{"compound": "ZnAl2GeN4", "space_group": "I-42m", "method": "a calculation of effective masses (r2SCAN on HSE06's structure, without spin-orbit coupling)", "energy of the lowest opposite-spin conduction state above the conduction band minimum [eV]": 0.00, "energy separation to the next conduction band at the CBM [eV]": 0.74, "smallest energy separation to the next band among states near the valence band maximum [eV]": 0.00, "m_h* along the lightest direction [m_0]": 1.09, "hole effective mass in the heaviest direction [m_0]": 1.62, "depth of the highest opposite-spin valence state below the valence band maximum [eV]": 0.00}
{"compound": "AgBiO₂", "space_group": "P2₁/m", "method": "r2SCAN", "energy of the lowest opposite-spin conduction state above the conduction band minimum [eV]": 0.00, "energy separation to the next conduction band at the CBM [eV]": 1.58, "smallest energy separation to the next band among states near the valence band maximum [eV]": 0.22, "m_h* along the lightest direction [m_0]": 1.00, "hole effective mass in the heaviest direction [m_0]": 5.45, "depth of the highest opposite-spin valence state below the valence band maximum [eV]": 0.00}
{"compound": "CdZn₂S₃", "space_group": "Cc", "method": "a calculation of effective masses (r2SCAN on HSE06's structure, without spin-orbit coupling)", "energy of the lowest opposite-spin conduction state above the conduction band minimum [eV]": 0.00, "energy separation to the next conduction band at the CBM [eV]": 1.46, "smallest energy separation to the next band among states near the valence band maximum [eV]": 0.00, "m_h* along the lightest direction [m_0]": 0.76, "hole effective mass in the heaviest direction [m_0]": 1.02, "depth of the highest opposite-spin valence state below the valence band maximum [eV]": 0.00}
{"compound": "Mg₂AlSbN₄", "space_group": "Pmn2₁", "method": "a calculation of effective masses (r2SCAN on HSE06's structure, without spin-orbit coupling)", "energy of the lowest opposite-spin conduction state above the conduction band minimum [eV]": 0.00, "energy separation to the next conduction band at the CBM [eV]": 1.83, "smallest energy separation to the next band among states near the valence band maximum [eV]": 0.01, "m_h* along the lightest direction [m_0]": 0.66, "hole effective mass in the heaviest direction [m_0]": 39.04, "depth of the highest opposite-spin valence state below the valence band maximum [eV]": 0.00}